Simulation summary

Co6NiAgCu4 (Cm)
functional: BLYP
magnetic moment: 0.86 μB/atom